Calculated properties

We ran transition-state theory with Eckart tunneling on PBE0-D3(BJ)//ωB97X-D3(BJ) on the protolytic elimination of CH4 from B(CH3)3 + N2H4 to form B(CH3)2(NHNH2) in the gas phase (remark: the same calculation in ωB97M-V missed its lab check on rates) and found that its log10 k at 100 °C (high-pressure limit, k in cm³ molecule⁻¹ s⁻¹) is -24.4, its log10 k at 200 °C (high-pressure limit, k in cm³ molecule⁻¹ s⁻¹) is -22.4, its log10 k at 300 °C (high-pressure limit, k in cm³ molecule⁻¹ s⁻¹) is -21.0 and its log10 k at 400 °C (high-pressure limit, k in cm³ molecule⁻¹ s⁻¹) is -19.9.

When F on O's site next to F on O's site in HfO2 (Pca21) (charge -1, spin 1/2, on the O site with 3 Hf at a mean 2.10 Å and the O site with 4 Hf at a mean 2.18 Å, about C1 symmetry, nucleus: Hf with 5 O at 2.10 to 2.21 Å and 2 F at 2.12 to 2.20 Å, 3.44 Å from the atom with the most spin) is calculated with hybrid DFT (HSE06) (remark: this charge is never the stable one; the electron may be partly the host's own), the site spin magnetisation (Voronoi-cell integration) is 0.177 electrons, the s-projected spin magnetization within the atom's PAW sphere is 0.002 electrons, the Np↑ − Np↓ in the atom's PAW sphere is 0.003 electrons and the integrated d spin density inside the atomic PAW sphere is 0.140 electrons.

We ran r²SCAN+rVV10 on Y/W co-substituted Pca2₁ ZrO2 (Y on 6.25% of cation sites, W on 3.12% of cation sites) (at zero stress, single quasirandom Zr29Y2WO64 supercell without domain walls, tensor axes: 1 long axis, 3 along P (P = 0 in fluorite)) and found that its clamped-ion piezoelectric coefficient e33 is 0.65 C/m², its internal-strain contribution to the piezoelectric constant e33 is -2.40 C/m² and its elastic constant C33 without internal-strain relaxation is 420 GPa.

We ran r²SCAN-D4//ωB97X-D3(BJ) on the protolytic elimination of CH4 from WH2(CH3)4 + H2 to form WH3(CH3)3 in the gas phase (remark: the same calculation in ωB97M-V missed its lab check on activation energies) and found that its singlet TS enthalpy relative to isolated reactants (T = 298 K) is 48.3 kJ mol⁻¹.